First-principles data

compound; system; theory; remark; change in apparent activation energy relative to the clean surface, both measured from the gas phase [eV]
reaction Ir(acac)3* + O* → Ir(CH3C(O)CC(CH3)O)(acac)2* + OH* on Ir(211) precovered with 5.5 O per nm²; 1.82 nm² cell, acac: acetylacetonate; optB88-vdW//rev-vdW-DF2; "the same calculation in rev-vdW-DF2 missed its lab check on clean surfaces' barriers; the layer rearranges into a higher form than its reference, and a lower one may exist; the search may have missed a lower arrangement of the layer; the clean surface's cell may differ in width"; 1.85
reaction Ru(acac)2(CO)2* → Ru(acac)2(CO)* + CO* on Al-terminated RuAl(100) precovered with 4.3 C2H5 per nm²; 1.61 nm² cell, acac: acetylacetonate; rev-vdW-DF2; "this method missed its lab check on clean surfaces' barriers; it binds differently on the clean surface"; 2.78